With HSE06 hybrid DFT, we obtain for a sheet of Pt2Se3Te [P2/m] (1 layer) (remark: doubtful: this k-mesh is coarse for a metal) an electron affinity of 4.64 eV.
With mBEEF, we obtain for the (11-20) surface of Ga2Al2NP3 [R3m] (5.5 Å film) (remark: doubtful: it includes the strain energy of another functional's geometry) a surface energy of 0.72 J/m².